r2SCAN run on cubic Co10GaB3 (Fm-3m), As(i) finished: As binding energy (one added atom) = 0.23 eV, excess volume of the cell with one added As atom over the pristine cell = 7.5 Å³, difference in total cell magnetic moment (with minus without one interstitial As atom) = 0.72 Bohr magnetons
r2SCAN run on orthorhombic Zr4N (Cmce), As(i) finished: As binding energy (one added atom) = 1.09 eV, excess volume of the cell with one added As atom over the pristine cell = 22.4 Å³, difference in total cell magnetic moment (with minus without one interstitial As atom) = 0.00 Bohr magnetons
r²SCAN+rVV10 run on monoclinic Ge2AsTe6 (C2/c), As(i) finished: As binding energy (one added atom) = -0.33 eV, excess volume of the cell with one added As atom over the pristine cell = 67.6 Å³, difference in total cell magnetic moment (with minus without one interstitial As atom) = 0.00 Bohr magnetons
r2SCAN run on monoclinic ZrNb5C4 (C2/m), As(i) finished: As binding energy (one added atom) = -1.22 eV, excess volume of the cell with one added As atom over the pristine cell = 18.7 Å³, difference in total cell magnetic moment (with minus without one interstitial As atom) = 0.00 Bohr magnetons
r2SCAN run on Co13Ir2 (P-1), interstitial As (remark: with the framework broken) finished: As binding energy (one added atom) = -3.14 eV
r2SCAN run on orthorhombic Pt2Ge3 (Pnma), As(i) (remark: with the framework broken) finished: As binding energy (one added atom) = -1.67 eV